Calculated properties

1. BiF2OTl (P21/m, No. 11): DFT-r2SCAN ΔH_f -1.88 eV/atom
2. BiCdIO2 (Cmcm, No. 63): r²SCAN+D4 ΔH_f -1.16 eV/atom
3. AuBaC4Rb (R3m, No. 160): DFT-r2SCAN ΔH_f 0.15 eV/atom
4. RbK2Mg2F7 (I4/mmm): DFT-r2SCAN ΔH_f -3.46 eV/atom
5. As3Be2Li2Lu (R-3m, No. 166): r²SCAN+rVV10 ΔH_f -0.70 eV/atom
6. BaYCuTe3 (Cmcm): DFT-PBEsol ΔH_f -1.26 eV/atom
7. RbHg2 (Fd-3m): DFT-r2SCAN ΔH_f -0.23 eV/atom
8. HoIr2Si2 (I4/mmm, No. 139): DFT-PBE ΔH_f -1.07 eV/atom
9. BaLaCuO4 (I4mm): DFT-r2SCAN ΔH_f -2.43 eV/atom
10. InNa2S4Sb (P2/m, No. 10): DFT-r2SCAN ΔH_f -0.92 eV/atom
11. ISbSe7 (P-1, No. 2): r²SCAN+D4 ΔH_f -0.06 eV/atom
12. BaLaMgO6Ru (F-43m, No. 216): DFT-r2SCAN ΔH_f -2.63 eV/atom